Compound; Space group; System; Method; Remark; Result
wurtzite aluminum nitride; -; interstitial Ni atom, defect charge q = 0, n_def = 1 × 10^20 cm^-3, orientation-averaged; PBEsol (partly with r2SCAN force constants) + T-matrix and Boltzmann transport; the same calculation in r2SCAN missed its lab check; "phonon thermal conductivity at 300 K with mean free paths limited to 20 nm by boundary scattering 27.4 W m⁻¹ K⁻¹; phonon thermal conductivity at 300 K with mean free paths limited to 100 nm by boundary scattering 55.4 W m⁻¹ K⁻¹; phonon thermal conductivity at 300 K with mean free paths limited to 1000 nm by boundary scattering 89.8 W m⁻¹ K⁻¹"
4H-silicon carbide; -; Ti at the C position, 4H crystal, +2 charged defect, Ti relaxes away from the C h-site, interstitial-like with an adjacent vacancy, no scattering by free electrons or holes, direction-averaged; PBEsol (partly with r2SCAN force constants) + T-matrix and Boltzmann transport; "the same calculation in r2SCAN missed its lab check on dopants that give free carriers; the defect's scattering is probably a little low; from a small supercell, whose images affect the defect strongly"; "κL at 300 K with 1 × 10¹⁷ defects/cm³ 423 W m⁻¹ K⁻¹; phonon heat conductivity for 1 × 10¹⁸ defects per cubic centimetre at 300 K 401 W m⁻¹ K⁻¹; 300 K lattice thermal conductivity at a defect density of 1E19 cm-3 297 W m⁻¹ K⁻¹; phononic thermal conductivity at 300 K with 1 × 10²⁰ defects per cubic centimeter 144 W m⁻¹ K⁻¹"
alpha-aluminum oxide; R-3c; interstitial H atom, direction-averaged, q = -1, n_def = 1e20 cm⁻³, carrier-phonon scattering not included; PBEsol (partly with r2SCAN force constants) + T-matrix and Boltzmann transport; "the same calculation in r2SCAN missed its lab check on dopants that give free carriers; the defect's scattering is probably a little low"; "phonon thermal conductivity at 300 K with mean free paths limited to 20 nm by boundary scattering 11.2 W m⁻¹ K⁻¹; phonon thermal conductivity at 300 K with mean free paths limited to 100 nm by boundary scattering 18.2 W m⁻¹ K⁻¹; phonon thermal conductivity at 300 K with mean free paths limited to 1000 nm by boundary scattering 26.8 W m⁻¹ K⁻¹"
ZnInGaO4 (indium gallium zinc oxide); R3m; vanadium at the Ga position, ordered host, defect charge +2, defect density 1E20/cm³, carrier scattering of phonons omitted, direction-averaged; r2SCAN + T-matrix and Boltzmann transport; "this method missed its lab check on dopants that give free carriers; the real, disordered material conducts heat much less well"; LTC at 300 K with the defect modelled solely by its mass difference ΔM 24.6 W m⁻¹ K⁻¹
β-gallium(III) oxide; C2/m; As at the Ga position, octahedral Ga site, +2 charge state, phonon-carrier scattering neglected, defect concentration 1×10²⁰ cm⁻³, lattice parameters b < c < a; HSE06 (partly with r2SCAN force constants) + T-matrix and Boltzmann transport; "the same calculation in r2SCAN missed its lab check on dopants that give free carriers; the defect's scattering is probably a little low"; "κph (∥ a, 300 K) 11.5 W m⁻¹ K⁻¹; phonon thermal conductivity in the b direction at 300 K 18.1 W m⁻¹ K⁻¹; κ_lat normal to the ab plane at 300 K 15.5 W m⁻¹ K⁻¹"
diamond (carbon); -; interstitial As atom, charge state +2, 1 unpaired electron, free-carrier scattering neglected; r2SCAN + T-matrix and Boltzmann transport; "this method missed its lab check on dopants that give free carriers; leaves out scattering by the defect's spin or reorientation; rough, as it's largely extrapolated to long waves"; lattice thermal conductivity at 300 K for a defect concentration of 1 × 10²¹ cm⁻³ 114 W m⁻¹ K⁻¹
B1 magnesia; -; Sn at the Mg position, charge q = 0, n_def = 1×10²⁰ cm⁻³; r2SCAN + T-matrix and Boltzmann transport; this method missed its lab check; "phonon thermal conductivity at 300 K with mean free paths limited to 20 nm by boundary scattering 15.4 W m⁻¹ K⁻¹; phonon thermal conductivity at 300 K with mean free paths limited to 100 nm by boundary scattering 22.6 W m⁻¹ K⁻¹; phonon thermal conductivity at 300 K with mean free paths limited to 1000 nm by boundary scattering 29.1 W m⁻¹ K⁻¹"
zincblende indium(III) phosphide; -; Ta at the In position, neutral defect with 2 unpaired electrons, concentration 1 × 10²⁰ cm⁻³; r2SCAN + T-matrix and Boltzmann transport; "this method missed its lab check; leaves out scattering by the defect's spin or reorientation"; "LTC at 300 K with the defect modelled solely by its mass difference ΔM 34.4 W m⁻¹ K⁻¹; LTC at 300 K with the defect modelled solely by changes in interatomic force constants 41.9 W m⁻¹ K⁻¹"
beta-silicon nitride; P63/m; Al at the Si position, direction-averaged, q = -1, n_def = 1e20 cm⁻³, carrier-phonon scattering not included; HSE06 (partly with r2SCAN force constants) + T-matrix and Boltzmann transport; "the same calculation in r2SCAN missed its lab check on dopants that give free carriers; the defect's scattering is probably a little low; this method makes the pure crystal's conductivity far too high"; LTC at 300 K with the defect modelled solely by changes in interatomic force constants 160 W m⁻¹ K⁻¹